Computed values

With rSCAN, we obtain for the (100) surface of Tl2PdHgCl6 (C2/m) (10.3 Å film) a calculated E_g of 1.81 eV.
Calculations on the (110) facet of NbPt₂ (Immm) (6.8 Å thick) with DFT (PBEsol) yield a surface energy γ of 2.13 J m⁻².
Calculations on a (001) surface slab of CaIn₂Ir₄Sn₄ (roughly 14 angstroms thick, using the ordered phase's crystallographic axes, outermost tin atoms replaced by silicon) with HSE12 yield a density of states within about 0.2 eV of the Fermi energy of 0.247 states/eV per atom.
With r²SCAN+rVV10, we obtain for S_N (site 2 of 2) in magnesium cyanamide (Pnma) (1 out of 16) a total spin magnetic moment of the cell of 1 μB and a max. atomic spin moment m_s of 0.168 μB.
Calculations on Ir₄ZnSn₇ (Immm) (close dopant pair) with r²SCAN+SOC (remark: doubtful: it includes the strain energy of another functional's geometry) yield a binding energy E_b of the defect pair (negative for attraction) of 0.171 eV.
Calculations on Va_C× (site 4 of 5) in Ta₃TiVC₅ (R3m) (40 atoms/cell) with hybrid DFT (HSE06) (remark: doubtful: the cells may differ in a second way, such as a distortion that only some of them made, so their differences needn't come from the stated change) yield a density of states within about 0.4 eV of the Fermi energy of 0.269 states/eV per atom.
With HSE12s, we obtain for the (100) facet of α-molybdenum monoboride (7.8 Å thick) a density of states within about 0.2 eV of the Fermi energy of 0.526 states/eV per atom.
Calculations on Zn₃STe₂ (Cc) with vdW-DF-cx yield a directional harmonic mean hole mass ⟨1/m_h*⟩⁻¹ of 0.260 mₑ.